{"compound": "Rb3Cl2", "space_group": "R-3m", "method": "optB86b-vdW", "depth of a free layer's highest filled level below the vacuum's [eV]": 2.75, "step in the vacuum level across a free layer [eV]": 0.00, "calculated excess of a free layer's band gap over the crystal's [eV]": 0.00, "net moment of a free layer [μB per nm²]": 0, "exfoliation energy [meV/Å²]": 22.5}
{"compound": "ScHCl", "space_group": "R-3m", "method": "vdW-DF3-opt2", "depth of a free layer's highest filled level below the vacuum's [eV]": 4.01, "step in the vacuum level across a free layer [eV]": 0.00, "calculated excess of a free layer's band gap over the crystal's [eV]": 0.00, "net moment of a free layer [μB per nm²]": 0, "exfoliation energy [meV/Å²]": 16.3}